Formula & Symmetry & System & Theory & Remark & Result \\
\hline
aqueous cleavage of the Ge-Ge bond of Ge(OH)-Ge at a corner of a ten-atom cage cut from germanium and capped with H, as on a (111) face (a cluster model of germanium) by HF & - & 3 additional explicit water molecules, 1 M etchant, associative mechanism & ωB97M-V/C-PCM//B3LYP-D4 & this method missed its lab check; rough, as its top isn't a saddle; ωB97M-V's barriers for Ge and SiGe are far above those from measured etch rates & free energy of activation ΔG$_{act}$ (25 °C, max. rise from reactants or any prior minimum) 138.2 kJ mol⁻¹; log₁₀(k$_{TST}$/s⁻¹) per bond (25 °C, [etchant] = 1 M) -11.4 \\
Re & P63/mmc & interstitial O, most stable site, O next to 4 Re, O taken from O2 gas & RPBE on rescaled r2SCAN geometries & the same calculation in r2SCAN missed its lab check on heats of solution & heat of solution without zero-point correction 0.58 eV; heat of solution with the ZPE correction calculated in r2SCAN 0.66 eV \\
reaction Ru(dmbd)(CO)$_{3}$* → Ru(CO)$_{3}$* + dmbd* on Ru(0001) precovered with 3.8 CO per nm² & - & 1.59 nm² cell, dmbd: 2,3-dimethylbutadiene & harmonic transition-state theory on optB88-vdW//rev-vdW-DF2 & the same calculation in rev-vdW-DF2 missed its lab check on clean surfaces' barriers; the barrier may be far too high, as the top wasn't joined to the reactant; no saddle, as the path falls straight to the products; may be too fast, as any rise to the separated fragments isn't counted & log10(s$_{r}$) at 300 °C, with s$_{r}$ the reactive sticking coefficient without blocking by the layer 0.0 \\
gaseous Ti(SH)2 & - & name: bis(sulfanyl)titanium & G0W0@ωB97X-D3(BJ)//ωB97X-D3(BJ) & not checked against measurements & ionization energy of occupied level 1, counted from the highest, degenerate levels grouped 7.9 eV; ionization energy of occupied level 2, counted from the highest, degenerate levels grouped 8.8 eV; ionization energy of occupied level 3, counted from the highest, degenerate levels grouped 9.7 eV; ionization energy of occupied level 4, counted from the highest, degenerate levels grouped 9.9 eV; ionization energy of occupied level 5, counted from the highest, degenerate levels grouped 10.1 eV; ionization energy of occupied level 6, counted from the highest, degenerate levels grouped 11.0 eV \\
ZrO$_{2}$(001) (monoclinic, hydroxylated, bridging OH at 7.5 nm⁻²) & - & N atom (in C9H24N3Zr; bonded to 2 C and Zr; one of 2 alike) of the adsorbed product of the step O-H* + Zr(NEtMe)4 → O-Zr(NEtMe)3* + HNEtMe, surface coverage 0.93 nm⁻² & r2SCAN+rVV10 & the product may have lower forms & internuclear distance of the nitrogen-carbon bond 1.45 Å; internuclear distance of the nitrogen-zirconium bond 2.09 Å; vertical distance above the highest heavy atom of the adsorbate-free surface 2.5 Å \\
bare Al$_{2}$O$_{3}$(0001) in the α phase & - & one impact of a neutral 50 eV Ar atom, incident along the normal, aimed at a point 0.1 Å from the highest Al atom, on a line that passes 0.10 Å from Al at the top and 1.61 Å from O 0.1 Å below the top, slab at 0 K, at the moment of the greatest force on the projectile & DFT-r2SCAN & not checked against measurements; one trajectory, not a mean & E$_{pot}$ − E$_{pot}$(slab at rest, projectile at ∞) 23.79 eV \\
bixbyite Sc$_{2}$O$_{3}$ & - & defect pair of an O vacancy and a H interstitial, charge -1, C1 symmetry, local vibrational mode: the highest of 3 & RPBE at r2SCAN's lattice & - & harmonic mode frequency ω (80-site supercell, Brillouin zone sampled at one point) 1552 cm⁻¹ \\
a bilayer of GaSe-type GaInS2 (S-In-Ga-S from the bottom) on ZrS2 sliding from AbC AbbA to AbC BccB stacking & - & sites lettered from the bottom, anions in capitals, strained to a common lattice & optB86b-vdW & not checked against measurements & in-plane lattice parameter a 3.688 Å; electrostatic potential step change (top − bottom, in vacuum) -15.7 mV; magnitude of ΔP_2D/2 on switching (out-of-plane dipole per unit area) 0.069 pC/m; peak interlayer shear stress (out of AbC AbbA stacking) 373 MPa \\
Ti(C$_{6}$H$_{6}$)$_{2}$* → Ti(C$_{6}$H$_{6}$)* + C$_{6}$H$_{6}$* on Si/Ti-terminated Ti$_{5}$Si$_{3}$(0001) & - & - & harmonic transition-state theory on r2SCAN+rVV10//rev-vdW-DF2 & the same calculation in rev-vdW-DF2 missed its lab check on barriers; run without spin, with rev-vdW-DF2's change with spin added; the program warned about an electronic state & log10(k$_{rev}$/s⁻¹) at 300 °C, per site at unit coverages -7.7 \\
In$_{2}$O$_{3}$ with an amorphous structure & - & O atom (bonded to 4 In; 2.87 Å from the defect) at interstitial H (charge -1; as H on metal; nearest metals In at 2.1 Å, In at 2.2 Å, In at 2.4 Å, In at 2.5 Å and In at 3.2 Å) & DFT-r2SCAN & not checked against measurements; a learned potential made the glass; usually not the lowest form at this charge; includes a lasting rearrangement of the glass; without the cell's charged background, about 0.2 eV higher per unit of positive charge; with the core hole its sign may differ & initial-state chemical shift of the O 1s binding energy from its mean in the defect-free film -0.06 eV; initial-state contribution to the O 1s binding energy shift, referenced to the same atom with no defect present 0.11 eV \\
β-Ga$_{2}$O$_{3}$ & - & P replacing O, 3-fold Ga-coordinated O site, mean distance 1.91 Å, total magnetic moment 1 μB for q = +2 and 0 μB for q = +1, metastable configuration for q = +1 & DD-r2SCAN & one charge is never the lowest (negative U) & double donor level (2+/1+) above E$_{v}$ 2.88 eV; double donor level (2+/1+) below E$_{c}$ 2.66 eV \\
Mo3Al & Pm-3n & La migration by the vacancy mechanism, on Mo's site, paired with a vacancy of Mo & RPBE on r2SCAN geometries & not checked against measurements & vacancy–solute binding energy, positive for attraction 2.77 eV \\
amorphous-phase GeSe & - & reaction Ge-Se + H2O → Ge-OH + H-Se of one molecule with one Ge-Se bond, attack at the Ge of one GeSe4 unit, 2.4 Å bond picked for low final-state energy, leaving Se shared by 2 Ge with a bridging angle of 94° & PBE0-D3(BJ) on r2SCAN+rVV10 geometries & a learned potential made the glass & theoretical E$_{g}$(Γ) before the molecule arrives 1.97 eV; theoretical reactant-state energy gap of the cell at the Gamma point (molecule alongside) 1.94 eV; theoretical zone-center band gap of the reacted supercell 1.96 eV \\
Ti–O bond cleavage in Ti(OH)$_{2}$F-OTi(OH)$_{3}$ (a cluster model of TiO$_{2}$) by OH⁻ in aqueous solution & - & with 3 extra water molecules treated explicitly, 1 mol L⁻¹ etchant, via hydrolysis & LC-ωPBE-D3(BJ)/SMD//B3LYP-D4 & this method missed its lab check; includes the metal's uptake of water; the metal may hold too few waters; forms with a further bridge, which can be much lower, were left out & G$_{rel}$ of the reactant complex (RC) at 25 °C, with the infinitely separated reactants set to zero -44.2 kJ mol⁻¹; ΔG‡ (Ti–O cleavage, 25 °C, vs. separated reactants) -8.6 kJ mol⁻¹ \\
a single Au adatom on Rh(111) under 3% of biaxial tension & - & - & RPBE & the same calculation in r2SCAN+rVV10 missed its lab check on metal adatoms & E$_{b}$ of the adatom relative to the free atom (negative = bound) -2.503 eV \\
bare Ag(111) surface & - & ordered monolayer of the thiol C11H22S (R-SH → RS* + ½ H2, R = undec-10-enyl), 2-molecule cell, 3.97 molecules/nm² & BEEF-vdW on rev-vdW-DF2 geometries & not checked against measurements; without the metal adatoms that real thiolates bind & energy change per molecule on reaction of the gas with the uncoated surface (negative if energy is released) -0.96 eV \\
reaction H$_{2}$* → 2 H* on Al-terminated Al$_{3}$Ti(110) precovered with 17.1 Al per nm² & - & surface cell area 1.4 nm² & RPBE//rev-vdW-DF2 & not checked against measurements & surface reaction energy ΔE, each adsorbate in its own cell 0.32 eV \\
B1 N1 & F$\bar{4}$3m & defect pair of Mg replacing B and a N vacancy, charge -1, spin 1/2, about Cs symmetry, nucleus: N with 4 B at 1.54 to 1.59 Å, 4.12 Å from the atom with the most spin, mean of 2 alike & PBEsol on HSE06 geometries & - & isotropic part of the nitrogen-14 hyperfine tensor 8.01 MHz; nitrogen-14 anisotropic hyperfine parameter (A∥ − a)/2 1.06 MHz; e²Qq/h (¹⁴N) -0.20 MHz; local spin population from Voronoi analysis 0.020 electrons \\
CH$_{3}$N(CH$_{3}$)CHC(CH$_{3}$)O adsorbed on Al/Cu-terminated η2-CuAl(001) (axes b < c < a) & - & - & optB88-vdW//rev-vdW-DF2 & the same calculation in rev-vdW-DF2 missed its lab check & E$_{f}$ (vs. CH$_{4}$(g), H$_{2}$O(g), NH$_{3}$(g), H$_{2}$(g)) 2.84 eV \\
clean Mo(110) surface & - & C atom (bonded to H and 2 C, and to 2 Mo of the surface; one of 3 alike) of intact adsorbed HfCp(NMe2)3, surface coverage 0.89 nm⁻² & RPBE ΔSCF on r2SCAN+rVV10 geometries & its lab check passed, but had no case like this; partly dissociated, with a bond stretched by over 18% & binding energy of the C 1s photoemission line (zero at the Fermi level, calibrated using one measured line) 284.16 eV \\
β-Si3N4(10-10) with 4.5 NH2 and 4.5 NH per nm² & - & etch step (*N)3SiF + H2O(g) → (*N)2SiF(OH) + *NH (H2O breaking the Si-N back bond), 1.32 nm² cell & HSE06-D3(BJ)//r2SCAN+rVV10 with a ωB97M-V cluster correction & not checked against measurements & adsorption energy of the pre-reaction complex (negative if exothermic) -0.64 eV \\
ZnInGaO4 & R3m & Au on In's site, ordered model, charge +2, no free-carrier scattering, 1e20 defects/cm³ & HSE06 (partly with r2SCAN force constants) + T-matrix and Boltzmann transport & the same calculation in r2SCAN missed its lab check on dopants that give free carriers; the defect's scattering is probably a little low; the change in the bonds probably reaches beyond the atoms calculated; the real, disordered material conducts heat much less well & mean phonon relaxation rate due to defect scattering at 0.5 THz 0.037 ns⁻¹; mean phonon relaxation rate due to defect scattering at 1 THz 0.57 ns⁻¹; mean phonon relaxation rate due to defect scattering at 1.5 THz 3.2 ns⁻¹; mean phonon relaxation rate due to defect scattering at 2 THz 12 ns⁻¹ \\
dissociation of adsorbed Al(C$_{2}$H$_{5}$)Cl into Al(C$_{2}$H$_{5}$)* and Cl* on Al-terminated ZrAl$_{3}$(110) (D0₂₃ structure) & - & - & r2SCAN+rVV10//rev-vdW-DF2 & this method puts whole depositions too far uphill & surface reaction energy ΔE, each adsorbate in its own cell -0.12 eV \\
cleavage of SiH$_{3}$Cl* into SiH$_{3}$* and Cl* on the (111) face of Ni/Si-terminated NiSi predosed with 1.3 iPr-amd per square nanometre & - & 1.54 nm² cell, iPr-amd: N,N'-diisopropylacetamidinate & rev-vdW-DF2 & this method missed its lab check on clean surfaces' barriers; the clean surface was searched harder than the layer; only an estimate, as no saddle converged; the clean surface's cell may differ in width; it binds differently on the clean surface & change in apparent activation energy relative to the clean surface, both measured from the gas phase -0.41 eV \\